formula, space group, case, theory, remark, result
reaction in which aqueous peracetic acid oxidizes the germanium–hydrogen bond of the Ge(GeH3)2(SiH3)-H cluster model for SiGe, -, "one-step oxidation, [etchant] = 1 M, 3 extra explicit H2O", PBE0-D3(BJ)/SMD//B3LYP-D4, "this method missed its lab check; the change with temperature is unreliable; B3LYP-D4 and ωB97M-V disagree, so the saddle may be misplaced; ωB97M-V's barriers for Ge and SiGe are far above those from measured etch rates", log10 of the Eyring rate constant per bond (s⁻¹) at 80 °C and 1 M etchant -2.2
"SiO2(101) (α-cristobalite, single SiOH: 4.9 nm⁻²)", -, "C atom (in C6H17HfN2; bonded to 3 H and N; 3.2 Å above the adsorbate-free surface's top heavy atom) of the adsorbed product of the step O-Hf(NEtMe)3* + H2 → O-HfH(NEtMe)2* + HNEtMe (earlier: Hf(NEtMe)4 binds at O-H and loses NEtMe as HNEtMe), adsorption density 0.61 nm⁻²", r2SCAN+rVV10, the product may have lower forms, bonded C–H distance 1.10 Å; bonded C–N distance 1.45 Å
C atom in an interstitial site of the asymmetric 22° (10 -9 -1 7)/(5 -11 6 7) GB in hcp Ru, -, "site ranked 85 of 101 by stability with a machine-learned interatomic potential (1 = most stable), 0.84 solute atoms/nm²", LAK + Landauer transport, the same calculation in r2SCAN missed its lab check on pure metals' clean boundaries, "additional specific resistance due to the solute 0.048 fΩ m²; area-specific resistance 0.712 fΩ m²; average electron reflection coefficient, incident from the (10 -9 -1 7) grain 52.6 %; average electron reflection coefficient, incident from the (5 -11 6 7) grain 53.7 %; areal Landauer conductance 0.7460 ×10¹⁵ S/m²"
diffusion of the Ge interstitial or interstitialcy along the Σ5 (210)[001] symmetric tilt grain boundary in diamond-cubic Si, -, q = 0 e, hybrid DFT (HSE06), not checked against measurements, "defect segregation energy E_seg, referenced to the same defect in bulk silicon (negative if bound) -1.46 eV"
a-InGaZnO4 (cooling rate 3 K/ps), -, "O atom (bonded to 2 In, 1 Ga and 1 Zn; 3.60 Å from the defect) at an O vacancy (charge 0; the missing O was bonded to 3 In and 1 Zn; nearest metals Zn at 1.7 Å, In at 1.8 Å, In at 2.6 Å, In at 3.1 Å and In at 3.3 Å)", LAK on r2SCAN geometries, such values missed their lab check; a learned potential made the glass, C_Q(¹⁷O) 1.44 MHz
TaCl5, C2/m, -, RPBE//rev-vdW-DF2, not checked against measurements; has imaginary modes, harmonic formation enthalpy at 298 K relative to solid Ta and gaseous Cl2 at 1 bar -1.275 eV per atom
beta-Si3N4, P63/m, "B on Si's site next to interstitial H, net spin 0 μB at charge 0 and 1 μB at charge -1, in a metastable form at charge 0", DD-r2SCAN, a lower electronic state was found; one charge is never the lowest (negative U); one vibration describes it poorly; from an extrapolated curve; such values missed their lab check, "electron–phonon coupling strength (Huang–Rhys factor) in charge state -1, from the geometry of charge state 0 38"
Al(CH3)Cl/Rh(111) adsorption system, -, -, r2SCAN+rVV10//rev-vdW-DF2, "the same calculation in rev-vdW-DF2 missed its lab check; some starts fell apart, so it may be short-lived; the slab's lower magnetic state isn't used", "E_form using solid Al and CH4, HCl and H2 gases as references -2.68 eV"
amorphous indium gallium zinc oxide with an atomic ratio of In:Ga:Zn = 5:1:3, -, "Ga atom (with a share of the trapped electrons; neighbours O at 1.87, 1.87 and 1.98 Å; nearest metal In at 2.71 Å; 2.09 Å from the defect) at an O vacancy holding one H (charge -1; as H on metal; the missing O was bonded to 1 Ga and 2 Zn; nearest metals Zn at 2.0 Å, Zn at 2.0 Å, Ga at 2.1 Å, In at 2.6 Å and Ga at 3.3 Å)", DFT (r2SCAN), "such values missed their lab check; a learned potential made the glass; metals trap two of the electrons, and in HSE06 such forms are almost never as stable as charge +1; the sign means little, as η is near 1", ⁷¹Ga quadrupole coupling constant (C_Q) 14.5 MHz; η (EFG) 0.93
perovskite SrHfO3 with 2 Ba for Sr in 8 formula units, -, "one quasi-random cell, stress-free, space group P21/m, pseudocubic axes a ≤ b ≤ c", PBEsol on r2SCAN+rVV10 geometries, not checked against measurements, average barium Born charge along a 2.67 e; average Ba Born charge Z* parallel to b 2.74 e; mean Z*_cc(Ba) 2.62 e; average strontium Born charge along a 2.49 e; average Sr Born charge Z* parallel to b 2.50 e; mean Z*_cc(Sr) 2.65 e
monoclinic HfO2, P21/c, "interstitial Cr, in the lowest form on its migration path", DFT (PBEsol), a rival form or path lies close; the supercell may bias an open shell's anisotropy; not checked against measurements, "lowest eigenvalue of the elastic dipole tensor in charge state +3, with the Fermi level at the VBM (positive for lattice expansion) -4.6 eV; intermediate principal double-force moment of the defect (elastic dipole, positive = expansive), charge +3, Fermi level at the top of the valence band 9.8 eV; maximum eigenvalue of the elastic dipole tensor P_ij for q = +3 and E_F = E_VBM (positive = expansive) 19.3 eV"
gaseous AlF(NH2)2⁺, -, "doublet, cation of: diamidofluoroaluminium", ωB97X-D3(BJ), -, distance between the aluminum and fluorine atoms 1.622 Å; shortest Al–N bond length (central atom to ligand) 1.727 Å; longest center-to-ligand Al–N distance 1.935 Å; smallest F–Al–N bond angle 108 deg; largest F–Al–N bond angle 141 deg; N-Al-N bond angle 112 deg